First-principles data

compound; space group; functional; heat of formation [eV per atom]
Mo2SiO7; P21/m; r2SCAN+rVV10; -2.37